Relaxed structures from a DFT study of interstitial Al in Ge4SeS3 (P-1)

They can include metastable forms and reference structures, such as a clean host or a free molecule. Learned potentials proposed many of the starting structures, and made any amorphous part.

A periodic cell (AlGe32S24Se8, charge +1), relaxed in HSE06:
65
Lattice="2.3529 -11.3034 -0.0003 -11.5463 -0.0593 -0.0006 -3.515 2.8268 -10.6645" pbc="T T T"
Ge -4.77 -6.669 -10.239
Ge -13.751 -1.864 -9.491
Ge -8.093 -1.728 -9.485
Ge -11.609 1.26 -9.469
Ge -12.338 -7.557 -9.396
Ge -7.016 -7.348 -9.391
Ge -10.32 -4.593 -9.377
Ge -5.77 0.998 -9.423
S -10.453 -2.152 -9.157
S -13.919 0.537 -9.155
S -9.811 -7.689 -9.127
S -12.677 -5.128 -9.137
S -4.632 -2.281 -9.139
S -8.134 0.697 -9.137
S -7.152 -4.903 -8.963
Ge -4.857 -4.568 -9.009
S -3.401 -7.885 -8.876
S -5.201 0.599 -7.096
S -11.003 0.708 -7.128
Se -6.448 -7.726 -6.953
S -9.965 -4.937 -6.983
Se -1.751 -2.173 -7.005
Se -7.598 -2.078 -6.967
Se -0.739 -7.825 -6.875
S -4.053 -4.994 -6.91
Ge -9.786 -7.383 -6.75
Ge -1.568 -4.695 -6.791
Ge -10.806 -1.699 -6.802
Ge -2.824 0.948 -6.779
Ge -8.645 1.049 -6.769
Ge -5.091 -1.768 -6.714
Ge -7.628 -4.583 -6.574
Ge -3.979 -7.41 -6.517
Ge -9.619 -9.583 -4.247
Ge -2.951 -1.247 -4.158
Ge -4.081 -9.525 -3.979
Ge -7.627 -6.78 -4.006
Ge -1.844 -6.734 -3.958
Ge -11.068 -3.887 -4.007
Ge -5.267 -3.849 -3.991
Ge -8.818 -1.104 -4.034
Se -12.001 -0.815 -3.887
S -7.288 -9.192 -3.784
S -1.668 -9.163 -3.764
Se -10.896 -6.415 -3.784
Se -5.144 -6.36 -3.764
Se -6.292 -0.729 -3.829
S -2.866 -3.609 -3.735
S -8.694 -3.502 -3.716
Al -0.644 -9.867 -1.893
S -10.047 -9.255 -1.876
S -3.32 -0.815 -1.773
S -9.193 -0.68 -1.66
S -4.502 -9.179 -1.624
S -2.255 -6.364 -1.595
S -8.029 -6.327 -1.635
S -5.756 -3.492 -1.638
S 0.023 -3.511 -1.646
Ge -6.904 -9.562 -1.4
Ge -8.153 -3.906 -1.367
Ge -2.356 -3.938 -1.367
Ge -11.578 -1.127 -1.35
Ge -10.36 -6.868 -1.327
Ge -4.616 -6.766 -1.279
Ge -5.752 -1.076 -1.349

A periodic cell (AlGe32S24Se8, charge +3), relaxed in DD-RSH-CAM:
65
Lattice="2.3529 -11.3034 -0.0003 -11.5463 -0.0593 -0.0006 -3.515 2.8268 -10.6645" pbc="T T T"
Ge -12.742 -7.344 -10.51
Ge -4.761 -4.411 -9.953
Ge -6.896 -7.438 -9.428
Ge -8.107 -1.725 -9.396
Ge -2.302 -1.719 -9.436
S -3.354 -7.805 -9.322
S -12.674 -5.124 -9.341
Ge -10.237 -4.691 -9.334
Ge -11.492 1.011 -9.349
Ge -5.638 1.019 -9.333
S -7.037 -4.997 -9.188
S -4.711 -2.076 -9.188
S -9.279 -7.878 -9.052
S -10.453 -2.253 -9.096
S -13.889 0.656 -9.07
S -8.067 0.688 -9.085
Al -2.287 -6.386 -7.927
S -9.767 -5.033 -6.975
S -10.929 0.58 -7.01
S -5.181 0.64 -6.976
Se -6.487 -7.771 -6.869
Se -7.6 -2.111 -6.938
Se -1.83 -2.015 -6.867
S -3.803 -5.119 -6.833
Ge -5.082 -1.766 -6.75
Se -0.692 -7.686 -6.673
Ge -9.591 -7.408 -6.687
Ge -7.403 -4.628 -6.745
Ge -10.824 -1.819 -6.724
Ge -8.574 0.986 -6.71
Ge -2.826 0.954 -6.694
Ge -4.254 -7.323 -5.745
Ge -1.877 -4.242 -5.619
Ge -1.634 -6.962 -4.253
Ge -9.736 -9.668 -4.162
Ge -7.704 -6.828 -3.982
Ge -5.403 -3.819 -3.963
Ge -8.812 -1.169 -4.023
Ge -3.071 -1.034 -3.982
Ge -4.065 -9.592 -3.888
Ge -10.965 -3.932 -3.911
Se -12.061 -0.861 -3.8
Se -6.291 -0.783 -3.768
S -1.682 -9.288 -3.686
S -7.426 -9.237 -3.708
Se -10.801 -6.454 -3.721
S -8.605 -3.568 -3.674
Se -5.203 -6.346 -3.594
S -3 -3.468 -3.613
S 1.16 -9.137 -1.723
S -8.039 -6.37 -1.612
S -5.752 -3.545 -1.597
S -9.181 -0.763 -1.637
S -3.429 -0.699 -1.599
S -4.486 -9.288 -1.516
S 0.128 -3.597 -1.515
Ge -6.875 -9.664 -1.384
S -2.213 -6.393 -1.434
Ge -1.239 -9.624 -1.327
Ge -8.137 -3.941 -1.291
Ge -11.529 -1.252 -1.345
Ge -10.377 -6.751 -1.234
Ge -5.812 -1.141 -1.233
Ge -2.217 -3.997 -0.969
Ge -4.536 -6.907 -0.892

A periodic cell (AlGe32S24Se8, charge +2, net moment 1 μB), relaxed in DD-RSH-CAM:
65
Lattice="2.3529 -11.3034 -0.0003 -11.5463 -0.0593 -0.0006 -3.515 2.8268 -10.6645" pbc="T T T"
Ge -7.057 -7.396 -9.572
Ge -12.57 -7.424 -9.466
Ge -4.626 -4.45 -9.538
Ge -2.309 -1.704 -9.48
Ge -10.343 -4.595 -9.394
Ge -8.094 -1.761 -9.438
Ge -11.531 1.048 -9.424
Ge -5.714 0.952 -9.412
S -3.423 -7.88 -9.251
S -7.028 -4.952 -9.178
S -4.709 -2.07 -9.17
S -8.119 0.642 -9.165
S -9.392 -7.834 -9.135
S -12.719 -5.009 -9.15
S -10.459 -2.183 -9.131
S -13.904 0.636 -9.14
Al -4.271 -7.08 -7.345
S -4.089 -4.843 -7.167
Se -6.533 -7.77 -7.086
S -10.97 0.642 -7.08
S -5.208 0.686 -7.058
Se -0.698 -7.759 -6.966
S -9.85 -4.988 -7.047
Se -7.592 -2.105 -6.964
Se -1.807 -2.102 -6.989
Ge -7.484 -4.633 -6.755
Ge -1.673 -4.623 -6.782
Ge -10.839 -1.756 -6.767
Ge -5.067 -1.716 -6.775
Ge -8.602 0.99 -6.797
Ge -2.824 1.013 -6.769
Ge -9.737 -7.396 -6.747
Ge -3.835 -7.493 -4.962
Ge -9.897 -9.568 -4.01
Ge -7.861 -6.767 -4.011
Ge -11.139 -3.877 -4.023
Ge -5.33 -3.737 -4.017
Ge -8.934 -1.061 -4.025
Ge -3.057 -1.128 -4.019
Se -10.836 -6.449 -3.769
Se -12.091 -0.794 -3.808
Se -6.332 -0.748 -3.831
Ge -3.867 -9.615 -3.683
S -7.527 -9.139 -3.724
Ge -1.738 -6.918 -3.706
S -8.776 -3.463 -3.724
S -2.955 -3.547 -3.725
S -1.55 -9.284 -3.517
Se -5.341 -6.277 -3.517
S -5.835 -3.513 -1.658
S -0.043 -3.494 -1.651
S -9.27 -0.659 -1.652
S 1.284 -9.19 -1.593
S -8.081 -6.298 -1.632
S -3.424 -0.785 -1.612
S -4.584 -9.199 -1.531
S -2.28 -6.324 -1.517
Ge -7.065 -9.561 -1.368
Ge -8.245 -3.871 -1.367
Ge -2.428 -3.838 -1.358
Ge -11.639 -1.131 -1.3
Ge -5.81 -1.133 -1.261
Ge -10.401 -6.825 -1.215
Ge -1.049 -9.702 -1.139
Ge -4.594 -6.808 -0.927

A periodic cell (AlGe32S24Se8, charge +1), relaxed in DD-RSH-CAM with forces of up to 0.10 eV/Å left:
65
Lattice="2.3529 -11.3034 -0.0003 -11.5463 -0.0593 -0.0006 -3.515 2.8268 -10.6645" pbc="T T T"
Ge -4.762 -6.682 -10.243
Ge -13.762 -1.863 -9.503
Ge -8.098 -1.727 -9.494
Ge -11.6 1.254 -9.477
Ge -12.347 -7.55 -9.403
Ge -7.032 -7.354 -9.389
Ge -10.316 -4.6 -9.384
Ge -5.762 0.987 -9.426
S -10.459 -2.157 -9.16
S -13.915 0.542 -9.159
S -9.802 -7.69 -9.127
S -12.683 -5.121 -9.143
S -4.643 -2.274 -9.138
S -8.131 0.699 -9.143
S -7.149 -4.901 -8.962
Ge -4.846 -4.57 -9.021
S -3.395 -7.896 -8.869
S -5.195 0.604 -7.091
S -11 0.704 -7.129
S -9.977 -4.939 -6.98
Se -1.753 -2.179 -7.01
Se -7.592 -2.08 -6.972
Se -0.744 -7.826 -6.876
Se -6.455 -7.725 -6.948
S -4.066 -4.989 -6.904
Ge -1.579 -4.705 -6.789
Ge -10.804 -1.704 -6.8
Ge -2.816 0.943 -6.774
Ge -8.64 1.044 -6.767
Ge -9.789 -7.384 -6.742
Ge -5.084 -1.764 -6.709
Ge -7.638 -4.586 -6.57
Ge -3.98 -7.408 -6.503
Ge -9.615 -9.58 -4.257
Ge -2.945 -1.25 -4.17
Ge -4.081 -9.523 -3.984
Ge -7.632 -6.777 -4.006
Ge -1.845 -6.736 -3.957
Ge -11.073 -3.88 -4.011
Ge -5.271 -3.844 -3.993
Ge -8.819 -1.1 -4.039
Se -11.994 -0.812 -3.889
S -7.283 -9.191 -3.785
S -1.668 -9.167 -3.779
Se -10.898 -6.409 -3.777
Se -5.146 -6.358 -3.758
Se -6.289 -0.727 -3.832
S -2.869 -3.612 -3.737
S -8.697 -3.499 -3.714
Al -0.643 -9.866 -1.911
S -10.044 -9.256 -1.876
S -3.318 -0.811 -1.783
S -9.192 -0.679 -1.659
S -4.496 -9.179 -1.621
S -2.251 -6.359 -1.589
S -8.027 -6.323 -1.628
S -5.756 -3.491 -1.633
S 0.023 -3.512 -1.641
Ge -6.902 -9.559 -1.396
Ge -8.154 -3.901 -1.358
Ge -2.36 -3.929 -1.359
Ge -10.358 -6.87 -1.315
Ge -4.61 -6.765 -1.266
Ge -11.579 -1.126 -1.339
Ge -5.75 -1.072 -1.343

A periodic cell (AlGe32S24Se8, charge +2, atomic moments summing to 0.6 μB), relaxed in r2SCAN+rVV10:
65
Lattice="2.3529 -11.3034 -0.0003 -11.5463 -0.0593 -0.0006 -3.515 2.8268 -10.6645" pbc="T T T"
Ge -2.327 -1.707 -9.737
Ge -5.869 1.189 -9.528
Ge -6.837 -7.437 -9.363
Ge -1.118 -7.386 -9.398
Ge -8.069 -1.741 -9.446
Ge -10.229 -4.704 -9.298
Ge -4.496 -4.67 -9.307
Ge -11.41 0.987 -9.296
S -3.511 -7.726 -9.056
S -4.644 -2.18 -9.146
S -13.888 0.622 -9.127
S -8.206 0.685 -9.067
S -9.209 -7.914 -9.018
S -12.642 -5.059 -9.009
S -6.882 -5.013 -9.013
S -10.394 -2.273 -9.039
Se -1.597 -2.229 -7.137
S -5.376 0.77 -7.139
Ge -5.188 -1.595 -6.955
Ge -3.053 1.113 -6.968
Se -6.377 -7.782 -6.861
S -9.703 -5.103 -6.935
S -3.975 -4.961 -6.934
Se -7.635 -2.134 -6.895
S -10.956 0.57 -6.932
Se -0.582 -7.746 -6.835
Ge -10.621 -1.807 -6.658
Ge -9.543 -7.507 -6.644
Ge -3.865 -7.386 -6.645
Ge -1.596 -4.76 -6.646
Ge -7.336 -4.69 -6.642
Ge -8.579 0.996 -6.646
Ge -3.11 -1.006 -5.704
Ge -9.886 -9.552 -3.869
Ge -4.116 -9.525 -3.9
Ge -7.65 -6.801 -3.895
Ge -1.876 -6.787 -3.888
Ge -10.999 -3.936 -3.915
Ge -5.268 -3.89 -3.883
Ge -8.754 -1.16 -3.916
Se -10.905 -6.456 -3.699
Se -5.14 -6.403 -3.676
Se -6.246 -0.748 -3.709
S -7.516 -9.201 -3.594
S -1.727 -9.197 -3.626
S -8.632 -3.571 -3.627
Se -11.961 -0.786 -3.58
S -2.851 -3.657 -3.506
Al -2.678 -1.422 -3.337
S -4.588 -9.192 -1.532
S 1.171 -9.144 -1.502
S -8.03 -6.383 -1.528
S -2.232 -6.432 -1.492
S -5.77 -3.543 -1.517
S 0.084 -3.549 -1.49
S -9.098 -0.73 -1.525
S -3.512 -0.633 -1.428
Ge -1.236 -9.461 -1.262
Ge -8.146 -3.969 -1.275
Ge -6.961 -9.61 -1.244
Ge -10.399 -6.796 -1.225
Ge -4.638 -6.79 -1.182
Ge -5.919 -1.126 -1.207
Ge -2.32 -4.051 -1.124
Ge -11.432 -1.164 -1.086
